Ba2LaO6Ta [R-3] (-3% (0001) biaxial strain, out-of-plane dimension fixed) was studied in r²SCAN+D3(BJ)-ATM (remark: without LO-TO splitting), where its top zone-centre optical mode equals 852 cm^-1.
Al2AsGa3Sb4 [Imm2] (-1.5% strain applied along the [010] axis) was studied in r²SCAN-L, where its strain energy equals 1.086 meV per atom and its applied uniaxial stress (σ > 0 for tension) equals -1.344 GPa.
AlGaPt2Zr2 [P-6m2] was studied in HSE, where its electronic density of states near the Fermi level (within about 0.2 eV) equals 0.474 states/eV per atom.
Within HSE, CdCl6Na2Pb [R3] (+0.5% strain applied along the [1-100] axis) is found to have a calculated VBM–CBM gap of 4.57 eV.
Within GGA-PBEsol, aluminium niobate (AlNbO4) [Pnc2] is found to have a VRH shear modulus G of 80.32 GPa, a Young's modulus (Voigt–Reuss–Hill average) of 212.5 GPa, a Poisson's ratio (Voigt–Reuss–Hill average) of 0.323, a longitudinal sound speed in the polycrystalline material of 7.792 km s⁻¹ and a polycrystalline transverse sound velocity of 3.986 km s⁻¹.
Within GGA-PBEsol, Cd5SSeTe3 [R3m] (+0.8% strain applied along the [0001] axis) is found to have a strain energy of 0.344 meV per atom and an applied uniaxial stress (σ > 0 for tension) of 0.448 GPa.
MgPt2Ti [P4/mmm] was studied in HISS, where its electronic density of states near the Fermi level (within about 0.2 eV) equals 0.308 states/eV per atom, its DOS spin polarization near EF equals 4.39 % and its maximum local spin moment equals 0.806 Bohr magnetons.
Within AM05+SOC, LiSrIrH6 [F-43m] is found to have a volume of 10.7 Å³ per atom.
B2 RhZn (at the lattice parameters of RhAl) was studied in TM, where its electronic density of states near the Fermi level (within about 0.2 eV) equals 0.673 states/eV per atom, its ⟨vF⟩ equals 5.296 10⁵ m/s, its direction-averaged Drude plasma frequency equals 7.149 eV and its direction-averaged ρλ equals 7.337 10⁻¹⁶ Ω m².
LaNiPtGa [R3m] was studied in SevenNet-0 (machine-learned potential), where its c44 equals 21.01 GPa, its Poisson's ratio (Voigt–Reuss–Hill average) equals 0.378, its longitudinal sound speed in the polycrystalline material equals 3.744 km s⁻¹, its polycrystalline transverse sound velocity equals 1.658 km s⁻¹ and its Debye temperature from elastic wave velocities equals 205.1 K.
In5P3Sb2 [I-4m2] was studied in PET-OMAD-S (machine-learned potential), where its bulk modulus K equals 54 GPa.
Within optPBE-vdW, barium hexafluoroplatinate(IV) (BaPtF6) [R-3m] is found to have a volume of 15.2 Å³ per atom.
CuRuSc2 [P4/mmm] was studied in PET-OMAD-S (machine-learned potential), where its bulk modulus K equals 118 GPa.
rhombohedral potassium niobium oxide [R3m] was studied in HISS, where its calculated VBM–CBM gap equals 4.37 eV.
Al3AsBP3 [P3m1] was studied in r²SCAN+D3(BJ) (remark: doubtful), where its mean clamped-ion dielectric constant equals 8.363 and its mean long-wavelength refractive index equals 2.892.
Within r²SCAN+D3(BJ), AsNa2PS4 [P1] is found to have a calculated VBM–CBM gap of 1.78 eV.